Simulation summary

1. 4H-SiC (No. 186), nearest-neighbor Mg_Si–Mg_Si pair, 4H polytype, charge -1, spin 3/2, on the hexagonal site of Si and the quasi-cubic site of Si, about C1 symmetry, nucleus: C with 3 Si at 1.85 to 1.87 Å and 1 Mg at 2.17 Å, 3.52 Å from the atom with the most spin: r2SCAN on HSE06 geometries net spin on the atom (in its Voronoi cell) 0.501 electrons
2. monoclinic HfO2, nearest-neighbor Cu_i–N_O pair, charge +1, spin 1/2, on the O site with 3 Hf at a mean 2.08 Å, about C1 symmetry, nucleus: Hf with 7 O at 2.04 to 2.23 Å and 1 Cu at 2.54 Å, 2.54 Å from the atom with the most spin: HSE06 net spin on the atom (in its Voronoi cell) -0.005 electrons, net d spin on the atom (in its PAW sphere) -0.004 electrons
3. cubic diamond (C), Au_C center, charge -2, spin 1/2, about Cs symmetry, nucleus: Au with 7 C at 1.91 to 2.53 Å, part of the defect, 1.92 Å from the atom with the most spin: HSE06 net spin on the atom (in its Voronoi cell) 0.261 electrons, net s spin on the atom (in its PAW sphere) -0.002 electrons, net p spin on the atom (in its PAW sphere) 0.130 electrons, net d spin on the atom (in its PAW sphere) 0.165 electrons
4. GaP, nearest-neighbor V_Ga–N_P pair, charge -2, spin 1/2, about C1 symmetry, nucleus: P with 3 Ga at 2.34 to 2.37 Å, with the most spin: PBEsol on HSE06 geometries net spin on the atom (in its Voronoi cell) 0.307 electrons